First-principles data

AgC2O2 [#14] | r2SCAN+rVV10 | average partial charge on silver by Bader partitioning 0.73 e | average partial charge on carbon by Bader partitioning 0.86 e | average partial charge on oxygen by Bader partitioning -1.23 e
CsO4OsTl [#82] | r2SCAN+rVV10 | V/N 25 Å³/atom